DFT results

formula & case & method & remark & initial-state adsorption energy ΔE$_{ads}$ (negative if energetically favourable) [eV] & energy of the separated products relative to the separated reactants [eV] & reaction energy from separated reactants to separated products at the most favorable site found [eV] & E(adsorbed products before desorption) − E(separated reactants) [eV] & ΔE for desorption of the volatile product [eV] \\
\hline
(101) surface of α-cristobalite SiO$_{2}$ with 4.9 Q³ silanols per nm² & reaction O-Zr(C5H5)(NMe2)2* + NH3 → O-Zr(NH2)(NMe2)2* + CpH (co-reactant's ligand exchange; following O-H* + ZrCp(NMe2)3 → O-Zr(C5H5)(NMe2)2* + HNMe2; the grafted Zr is bonded to one O of the surface), 1.63 nm² cell & RPBE//r²SCAN+rVV10 & not checked against measurements & -0.23 & 0.53 & 0.51 & 0.66 & -0.13 \\